Calculated properties

Within SevenNet-0 (machine-learned potential), NiRu2Sc3 (No. 123) is found to have a lowest optical phonon at the zone centre (negative if imaginary) of 58.61 cm⁻¹.